{"formula": "Pb3S2Se", "sg": "Immm", "xc": "DFT-PBEsol", "B0 [GPa]": 58}